{"formula": "HfZr4C2N3", "sg": "Cm", "case": "neutral H interstitial, 30-atom cell, from the pure elements", "xc": "PBEsol", "remark": "doubtful: it includes the strain energy of another functional's geometry", "defect formation enthalpy ΔHf [eV]": 0.98}
{"formula": "C15 ZrZn2", "sg": "Fd-3m", "case": "neutral B interstitial, 24-atom cell, Zr-rich", "xc": "r²SCAN", "defect formation enthalpy ΔHf [eV]": 1.20}
{"formula": "GeSb2Te4", "case": "neutral tellurium vacancy (V_Te) (next to 3 Ge and 3 Sb) in a sheet, vs. pure elements, 28 atoms/cell", "xc": "r²SCAN", "remark": "doubtful: it includes the strain energy of another functional's geometry", "defect formation enthalpy ΔHf [eV]": 1.65}
{"formula": "MgCd5S3Se3", "sg": "Pm", "case": "neutral Se vacancy (next to 4 Cd), 24-atom cell, from the pure elements", "xc": "PET-OMat-S (machine-learned potential)", "defect formation enthalpy ΔHf [eV]": 2.64}
{"formula": "Pt4GeSi3", "sg": "Pm", "case": "neutral Pt vacancy (site 1 of 4), 32-atom cell, from the pure elements", "xc": "PBE", "remark": "doubtful: it includes the strain energy of another functional's geometry", "defect formation enthalpy ΔHf [eV]": 1.46}
{"formula": "ordered LiCl0.5I0.5", "sg": "R-3m, rhombohedral", "case": "neutral antisite iodine on the chlorine sublattice (I_Cl), vs. pure elements, 28 atoms/cell", "xc": "r²SCAN", "remark": "doubtful: it includes the strain energy of another functional's geometry", "defect formation enthalpy ΔHf [eV]": 1.12}
{"formula": "ordered Ga0.5Al0.5As0.75Sb0.25", "sg": "R3m, rhombohedral", "case": "neutral gallium vacancy (V_Ga) (next to 4 As), vs. pure elements, 32 atoms/cell", "xc": "PBEsol", "defect formation enthalpy ΔHf [eV]": 2.77}
{"formula": "PdNiSi2", "sg": "Pmn21, orthorhombic", "case": "neutral nickel vacancy (V_Ni), vs. pure elements, 32 atoms/cell", "xc": "vdW-DF", "remark": "doubtful: it includes the strain energy of another functional's geometry", "defect formation enthalpy ΔHf [eV]": 1.42}